Simulation summary

Compound; Space group; Case; Functional; Surface energy γ [J m⁻²]
ordered Hg0.25Zn0.75Se; #31; (0 1 0) slab; r²SCAN+rVV10; 0.41
Cs4MgBi2; P21/c; (011) surface; r²SCAN; 0.15
Fe4CoGa2; #166; (11-20) slab; r²SCAN; 1.89
AgTiS2; P63/mmc; (0001) surface; r²SCAN; 0.40